First-principles data

## Th2S2SeH2 (R-3m, #166), nanosheet, 2-layer slab
HSE06+D3(BJ) results
electron effective mass m*: 0.51 m0

## Ta3Pt4 (I4/mmm, #139)
PET-OMAD-S (machine-learned potential) results
atomic volume: 16 Å3/atom